DFT results

rev-vdW-DF2//r2SCAN+rVV10 predicts that the reaction MoCl5 → MoCl5* (between the inhibitors) at a full inhibitor layer of 1-hexyne (bound by BuCCH → C6H9* + ½ H2; 5.9 per nm²), less one molecule per cell, on pristine Mo(110) (1.54 nm² supercell) (remark: not checked against measurements) has a ΔE_rxn (separated reactants → adsorbed products) of -1.48 eV. RPBE//rev-vdW-DF2 predicts that the decomposition step of surface-bound cyclic C(CHCH2)CHCHCHCH to cyclic C(CHCH)CHCHCHCH plus adsorbed H on Ru(10-11) (remark: not checked against measurements) has a reaction energy with each species adsorbed separately of -0.22 eV. r2SCAN+rVV10 predicts that the reaction O-H* + Ru(acac)3 → O-Ru(acac)2* + Hacac (Ru(acac)3 = tris(acetylacetonato)ruthenium) on amorphous Ta2O5 with 4.7 OH per nm² (1.27 nm² cell) (remark: not checked against measurements; one patch of a glass that a learned potential made; the slab has a lower form) has a ΔE_rxn (separated reactants → adsorbed products) of -1.54 eV, a reaction energy to the fully separated products, referenced to the separated reactants of 0.28 eV and a by-product desorption energy of 1.81 eV. rev-vdW-DF2 gives CF2C(O)O* → CFC(O)O* + F* on Ir(111) (remark: not checked against measurements) a reaction energy with each species adsorbed separately of -0.05 eV. ωB97M-V//r2SCAN+rVV10 predicts that the reaction O-H* + HfCl4 → O-HfCl3* + HCl at a full inhibitor layer of butanoic acid (bound by nPrCOOH + OH* → C4H7O2* + H2O; 3.4 per nm²) on amorphous SiO2 with 4.1 OH per 100 Å² of surface (1.45 nm² supercell) (remark: not checked against measurements; one patch of a glass that a learned potential made; the slab has a lower form) has a ΔE_rxn (separated reactants → adsorbed products) of -0.90 eV and a reaction energy to the fully separated products, referenced to the separated reactants of -0.28 eV. r2SCAN+rVV10 predicts that the reaction Al-O + NH3 → Al-NH2 + H-O of one molecule with one Al-O bond in amorphous Zr2Al2O7 (at one 1.96 Å bond picked as typical, with the attacked Al bonded to 5 O, and the leaving O to 1 Al and 2 Zr at angles of 102° and 139° to the bond) (remark: this method missed its lab check on reaction energies; a learned potential made the glass; other bonds change too; the search is unsure in glasses with a metal; the attacked bond doesn't fully break) has an energy change on reaction, starting from the free gas and the gas-free glass (negative when favoured) of 1.56 eV. RPBE//rev-vdW-DF2 gives the surface reaction CH3CHCHC_ads → CH2CHCHC_ads + H_ads on Al3Sc(111), Al/Sc termination (remark: not checked against measurements) a reaction energy with each species adsorbed separately of 0.14 eV. r2SCAN+rVV10//rev-vdW-DF2 gives CH2CN* → CHCN* + H* on W(110) (remark: not checked against measurements) a reaction energy with each species adsorbed separately of -0.45 eV.